Cu<sub>2</sub>IrMg<sub>4</sub>(0001) slab in R-3m, #166, 21.1 Å thick film by r²SCAN+SOC => γ<sub>surf</sub> 0.90 J/m^2
CuAg<sub>3</sub>(11-20) slab in P-6m2, #187, 7.0 Å thick film by r²SCAN+D4 (remark: doubtful: the cells may differ in a second way, such as a distortion that only some of them made, so their differences needn't come from the stated change) => γ<sub>surf</sub> 1.24 J/m^2
Ga<sub>2</sub>V<sub>6</sub>C(101) slab in I4/mmm, #139, 13.2 Å thick film by DFT (LDA) (remark: doubtful: it includes the strain energy of another functional's geometry) => γ<sub>surf</sub> 2.78 J/m^2
monoclinic ScOF in P21/c, (010) surface, 5.1 Å film by DFT (LDA) (remark: doubtful: it includes the strain energy of another functional's geometry) => γ<sub>surf</sub> 2.21 J/m^2